Computed values

bare Mo(110), ordered monolayer of the alcohol C8H18O (R-OH → RO* + ½ H2, R = octyl); BEEF-vdW on rev-vdW-DF2 geometries (remark: not checked against measurements; a small difference, which magnifies errors); incremental reaction energy per added molecule (3.58 → 4.09 nm⁻², negative if exothermic) -2.0 eV; incremental reaction energy per added molecule (4.09 → 4.77 nm⁻², negative if exothermic) -1.4 eV
loss of one Cl atom from adsorbed AlClF to the Al/Ru-terminated RuAl(110) surface, leaving AlF* and Cl*; r²SCAN+rVV10//rev-vdW-DF2 (remark: the same calculation in rev-vdW-DF2 missed its lab check; the slab's lower magnetic state isn't used); activation energy from the adsorbed reactant 0.11 eV
adsorbate-free Pd (111) facet, C atom (in C5H5; bonded to H and 2 C, and to Pd of the surface; one of 5 alike) of reacted MgCp2 (split into C5H5Mg (on Pd) and C5H5 (on Pd)), 0.95 nm⁻² coverage; r²SCAN on r²SCAN+rVV10 geometries (remark: other products may be lower); Bader charge on C in the ground state -0.10 e; net Bader charge of the core-ionized carbon atom, core-hole charge included -1.17 e; extra electrons in the adsorbate's Bader volumes with the core hole relative to the ground state (overestimate of charge transfer) 0.84; max–min spread in initial-state C 1s chemical shifts among like atoms 0.22 eV
Sn–O bond cleavage by F⁻ in the tin silicate cluster model SnF3-OSi(OH)3 in aqueous solution, 3 additional explicit waters, etchant concentration 1 mol/L, via initial coordination of the entering group to the metal; ωB97M-V/SMD//B3LYP-D4 (remark: this method missed its lab check; no saddle was found, so a constrained structure stands in for it; includes the metal's uptake of water; the metal may hold too few waters; forms with a further bridge, which can be much lower, were left out); electronic energy change from the separated reactants to transition state 3 (Sn-O bond dissociation) -182.5 kJ/mol
substitutional defect Nb_Se in an unsupported 2H-MoSe2 sheet one monolayer thick; HSE06 hybrid DFT (remark: such sites, shapes and spins missed their lab check); net spin magnetic moment (q = -1) 0.0 μB; shortest Nb–Mo bond length, charge state -1 2.46 Å; net Bader charge of Nb in the -1 charge state 0.96 e
clean α-Al2O3(0001), reaction AlCl3(N2H4)* + N2H4(g) → AlCl3(N2H4)2* at a top Al atom (originally bonded to 3 O), 1.37 nm² supercell; RPBE//r²SCAN+rVV10 (remark: not checked against measurements; a state may be metastable); reaction energy ΔE for taking up the ligand -1.47 eV
CH3OH adsorbed on CH2CHCHCH2-precovered Ru(0001) with 2.0 CH2CHCHCH2 per nm², supercell area of 1.02 nm²; optB88-vdW//rev-vdW-DF2 (remark: the same calculation in rev-vdW-DF2 missed its lab check on clean surfaces; it binds differently on the clean surface); ΔΔE_ads vs. clean surface (positive = weaker binding) 0.16 eV
P21/c-phase ZrO2 with 3.12% of the cation sites taken by Al and 1.56% of the anion sites taken by H, fully relaxed, single Zr31AlO63H SQS; HSE06 hybrid DFT (remark: not checked against measurements); average ion-clamped dielectric constant ε∞ 4.48
GaF3(01-12) at its fivefold site, ligand transfer F* + NbCl5 → Cl* + NbFCl4, which hands Cl to a top Ga atom (originally bonded to 5 F), 2.01 nm² cell; HSE06-D3(BJ)//r²SCAN+rVV10 (remark: not checked against measurements); adsorption energy of the unreacted molecule (negative = exothermic) -1.68 eV
diamond-cubic Ge (Fd-3m), Bi on Ge's site next to P on Ge's site, net spin 0 μB at charge +2 and 1 μB at charge +1; HSE06 hybrid DFT (remark: one charge is never the lowest (negative U); the pair isn't bound at some charges; from an extrapolated curve; such values missed their lab check); ΔE_rel at q = +1, initial geometry q = +2 0.13 eV; SHR in charge state +1, from the geometry of charge state +2 12
amorphous In-Zn oxide (In:Zn = 1:5), In atom (bonded to 5 O; 3.11 Å from the defect) at an O vacancy (charge +2; the missing O was bonded to 1 In and 3 Zn; nearest metals Zn at 2.4 Å, Zn at 2.5 Å, Zn at 2.7 Å, Zn at 3.1 Å and In at 3.1 Å); r2SCAN meta-GGA (remark: not checked against measurements; a learned potential made the glass; includes a lasting rearrangement of the glass; without the cell's charged background, about 0.2 eV higher per unit of positive charge; with the core hole its sign may differ); initial-state In 1s core-level shift (CLS) from the mean In binding energy in the defect-free film 0.26 eV; ΔEB(In 1s, initial state) with respect to the same site in the defect-free cell 0.20 eV
a single Si adatom on Mg(0001); transition-state theory on r²SCAN+rVV10 (remark: this method missed its lab check on barriers; the prefactor is assumed, and may be tenfold off); adatom-surface atom exchange rate per path at 25 °C 3e+07 s⁻¹; adatom-surface atom exchange rate per path at 100 °C 3.3e+08 s⁻¹; adatom-surface atom exchange rate per path at 250 °C 5.3e+09 s⁻¹; adatom-surface atom exchange rate per path at 400 °C 2.5e+10 s⁻¹
Si52N56H16 model of Si-rich a-SiN:H with 13% hydrogen content, reaction Si-H + NH3 → Si-NH2 + H2 of one molecule with one Si-H bond, cleavage of one 1.48 Å bond chosen for a low-lying transition state, between an attacked Si bonded to 1 H and 3 N and a leaving H bonded to 1 Si; transition-state theory on r²SCAN+rVV10 (remark: not checked against measurements; the glass is a bond-switching model; other bonds change too; may be several orders of magnitude too high; includes the molecule's move from another atom, where it may react more easily; rough, as the saddle's unstable mode wasn't resolved; a higher saddle may lie on the way; no tunnelling or back reaction); log₁₀ k (k in s⁻¹, from the reactant complex, 25 °C) -8.5
reaction Hf(N(CH3)2)(NH2)(Cp)* → Hf(N(CH3)2)(Cp)* + NH2* on Hf/N-terminated HfN(100); optB88-vdW//rev-vdW-DF2 (remark: this method puts whole depositions too far uphill); energy change of the surface reaction, each species adsorbed on its own 0.48 eV
LaCl3(10-10), reaction La(OCH3)* + Cl* + CH3OH(g) → La(OCH3)2* + HCl(g) at a top La atom (originally bonded to 8 Cl), 1.96 nm² supercell; RPBE//r²SCAN+rVV10 (remark: not checked against measurements); reaction energy ΔE for taking up the ligand 0.68 eV
amorphous indium gallium zinc oxide with an atomic ratio of In:Ga:Zn = 3:2:1, Zn atom (bonded to 4 O at 1.90 to 2.09 Å), quenched structure 6, no defects; r2SCAN meta-GGA (remark: such values missed their lab check; a learned potential made the glass); ⁶⁷Zn quadrupole coupling constant (C_Q) 21.9 MHz; quadrupolar asymmetry parameter ηQ 0.36
amorphous In-Ga oxide (In:Ga = 3:1), In atom (bonded to 5 O; 3.82 Å from the defect) at an O vacancy (charge 0; the missing O was bonded to 4 In; nearest metals In at 1.7 Å, In at 2.2 Å, In at 2.4 Å, In at 2.8 Å and In at 3.3 Å); r2SCAN meta-GGA (remark: not checked against measurements; a learned potential made the glass; it may ionize in a larger cell; with the core hole its sign may differ); initial-state In 1s core-level shift (CLS) from the mean In binding energy in the defect-free film 0.08 eV; ΔEB(In 1s, initial state) with respect to the same site in the defect-free cell -0.03 eV
amorphous indium gallium zinc oxide with an atomic ratio of In:Ga:Zn = 1:2:1, O atom (bonded to 1 In and 2 Ga; 2.84 Å from the defect) at an O vacancy with one H 3.9 Å away (charge -1; as H on metal; the missing O was bonded to 1 In, 2 Ga and 1 Zn; the metals nearest to the vacant site are Ga at 1.8 Å, In at 2.0 Å, In at 2.2 Å, Zn at 2.5 Å and In at 3.2 Å); LAK on r²SCAN geometries (remark: such values missed their lab check; a learned potential made the glass; the structure isn't a minimum in HSE06; metals trap two of the electrons, and in HSE06 such forms are almost never as stable as charge +1); nuclear quadrupole coupling constant C_Q of ¹⁷O 4.69 MHz
product complex of the gas-phase protolysis Mo(CH2CHCH2)Cp(CO)2 + CH3CH(CH3)OH → Mo(CH3CH(CH3)O)Cp(CO)2 + CH3CHCH2, total electron spin 0; ωB97X-D3(BJ); S − S(separated reactants) at 298 K and 1 bar -184.2 J/(mol K); Σq_Hirshfeld (atoms of reactant 1) 0.26 e
HCOOH on bare TiN(111) (Ti termination), coverage 1.08 per nm², reacted: split into OH (on Ti) and CHO (on Ti), 1 C-O bond opened; r²SCAN+rVV10 (remark: this method missed its lab check; the slab's magnetism is unchecked; the slab's magnetism is probably much exaggerated; other products may be lower); adsorption energy with surface reaction, referenced to the gas-phase molecule (exothermic negative) -6.03 eV
wurtzite AlN (P6_3mc), boron–scandium defect pair (B_Al–Sc_Al), charge -1, spin 1/2, about C1 symmetry, nucleus: N with 1 B at 1.55 Å, 2 Al at 1.91 to 1.93 Å and 1 Sc at 2.11 Å, 2.11 Å from the atom with the most spin; HSE06 hybrid DFT; principal component of A(¹⁴N) with the smallest absolute value 23.1 MHz; ¹⁴N A-tensor eigenvalue of intermediate magnitude 23.5 MHz; A(¹⁴N) principal value (largest in magnitude) 28.4 MHz; core contribution to A_iso(¹⁴N) -0.48 MHz
reaction SiH3CH3* → CH3* + SiH3* on Si-terminated MnP-type RhSi(011) (axes b < a < c) precovered with 8.8 CH3 per nm², supercell area of 1.58 nm²; harmonic transition-state theory on RPBE//rev-vdW-DF2 (remark: the layer rearranges into a lower form than its reference; the layer has a lower arrangement that the search missed; counts from the reactant's rearranged layer; the top may be too high, as its layer is in a higher form than the reactant's; the search may have missed a lower arrangement of the layer; only an estimate, as no saddle converged; the reactant is unbound in this method, so this means little); log10 of the rate constant of the forward reaction in s⁻¹ at 200 °C -34.2; log10 of the rate constant of the forward reaction in s⁻¹ at 300 °C -26.3; log10 of the rate constant of the forward reaction in s⁻¹ at 400 °C -20.7
the gas-phase dissociative ionization e⁻ + Te(NH2)(NHtBu) → Te(NHtBu) + NH2⁺ + 2 e⁻; ωB97M-V//ωB97X-D3(BJ) (remark: not checked against measurements); reaction threshold energy from thermochemistry at 0 K 13.35 eV
the reaction MoI4* + H* → MoI3* + HI* on Si-terminated hexagonal MoSi2(10-11); harmonic transition-state theory on RPBE//rev-vdW-DF2 (remark: the surface itself rearranges; the path's real top is probably higher; only an estimate, as no saddle converged; further bonds break past the saddle); log₁₀(k1/s⁻¹), forward step, per site with θ = 1 for each adsorbed reactant, T = 200 °C 5.8; log₁₀(k1/s⁻¹), forward step, per site with θ = 1 for each adsorbed reactant, T = 300 °C 7.2; log₁₀(k1/s⁻¹), forward step, per site with θ = 1 for each adsorbed reactant, T = 400 °C 8.3; log10 kb (s⁻¹ per site, unit coverages) at 300 °C 12.6
HfF4(100), reaction Hf* + 4 F* + H2O(g) → Hf vacancy + HfF3(OH)(g) + HF(g) at a top Hf atom (originally bonded to 6 F), 1.52 nm² supercell; rev-vdW-DF2//r²SCAN+rVV10 (remark: r2SCAN+rVV10 missed its lab check on which materials etch); ΔE_rxn per atom removed (overall reaction) 3.17 eV
beta-Si3N4, interstitial silver atom, charge -2, spin 1/2, about Cs symmetry, nucleus: Si with 4 N at 1.80 to 1.92 Å and 1 Si at 2.37 Å, with the most spin, mean of 2 alike; HSE06 hybrid DFT (remark: this charge is never the stable one; the isotropic part lacks core polarization); eigenvalue of A(²⁹Si) closest to zero -123 MHz; ²⁹Si principal hyperfine coupling constant (intermediate in magnitude) -127 MHz; largest-magnitude principal value of the ²⁹Si hyperfine tensor -193 MHz
MFM capacitor at V = 0 (film: Pca21 Hf0.5Zr0.5O2 (001), both electrodes: RuO2 (100) with O termination), 8 cation planes thick, ordered alloy, rutile RuO2 strained to fit the film, abrupt single-domain model, polarization counted from cubic fluorite, with 1/2 N added for each outermost cation at its top interface, polarized away from the top interface, at the interface that the polarization points away from; r²SCAN+rVV10 (remark: not checked against measurements; the film reconstructed here); areal density of N-N bonds 1.3 per nm²; shortest length of N-N bonds 1.13 Å; mean length of N-N bonds 1.13 Å; areal density of O-N bonds 1.3 per nm²; shortest length of O-N bonds 1.23 Å; mean length of O-N bonds 1.23 Å
hydroxylated monoclinic HfO2(-111), with 2.3 terminal OH and 2.3 bridging OH per nm², reaction O-H* + O-Si(SiCl3)Cl2* → (O)2Si(SiCl3)Cl* + HCl (later ligand exchange; following O-H* + Si2Cl6 → O-Si(SiCl3)Cl2* + HCl; the grafted Si is bonded to one OH of the surface; SiCl3 = trichlorosilyl), 1.31 nm² cell; RPBE//r²SCAN+rVV10 (remark: r2SCAN+rVV10 missed its lab check on barriers; a surface group had already gained or lost an atom, unlike in the equation; the saddle covers only part of the step; the starting fragment isn't quite the equation's); activation energy 0.96 eV; overall kinetic barrier (largest E_later − E_earlier over all pairs of states, counting desorption) 0.96 eV
reaction of H2O with Cd(OH)(TeH)(H2O)2 in water to give Cd(OH)2(H2O)2 and TeH2, pure water as a continuum only, non-dissociated solutes at 1 mol/L; PBE0-D3(BJ)/SMD//B3LYP-D4 (remark: checked against only a few measurements); ΔG at 25 °C 109.5 kJ/mol
amorphous indium gallium zinc oxide with an atomic ratio of In:Ga:Zn = 2:1:2, In atom (bonded to 5 O; 3.16 Å from the defect) at interstitial H (charge +1; as a hydroxyl; nearest metals Zn at 2.5 Å, Zn at 2.5 Å, Ga at 2.5 Å, In at 2.7 Å and In at 3.2 Å); HSE06 on r²SCAN geometries (remark: such values missed their lab check, which had only other elements; a learned potential made the glass); ¹¹⁵In nuclear quadrupole coupling constant (C_Q) -274 MHz
amorphous InGaZnO4 of low density (4.75 g/cm³), O atom (of a hydroxyl; neighbours Zn at 1.98 Å (which has 4 O), Zn at 2.10 Å (3 O), In at 2.54 Å (6 O); H at 0.966 Å; 0.97 Å from the defect) at interstitial H (charge -1; as a hydroxyl; nearest metals Zn at 2.6 Å, Zn at 2.7 Å, In at 3.0 Å, Ga at 3.5 Å and In at 3.8 Å); r2SCAN meta-GGA (remark: not checked against measurements; a learned potential made the glass; the structure isn't a minimum in HSE06; metals trap two of the electrons, and in HSE06 such forms are almost never as stable as charge +1; includes a lasting rearrangement of the glass; without the cell's charged background, about 0.2 eV higher per unit of positive charge; with the core hole its sign may differ); initial-state O 1s core-level shift (CLS) from the mean O binding energy in the defect-free film 0.65 eV; ΔEB(O 1s, initial state) with respect to the same site in the defect-free cell 0.75 eV
amorphous Ga-Zn oxide (Ga:Zn = 2:1), O atom (bonded to 2 Ga and 1 Zn; 3.91 Å from the defect) at interstitial H (charge +1; as a hydroxyl; nearest metals Zn at 2.3 Å, Ga at 2.4 Å, Zn at 2.8 Å, Ga at 3.0 Å and Ga at 3.1 Å); r2SCAN meta-GGA (remark: not checked against measurements; a learned potential made the glass; without the cell's charged background, about 0.2 eV higher per unit of positive charge; with the core hole its sign may differ); initial-state O 1s core-level shift (CLS) from the mean O binding energy in the defect-free film -0.06 eV; ΔEB(O 1s, initial state) with respect to the same site in the defect-free cell -0.01 eV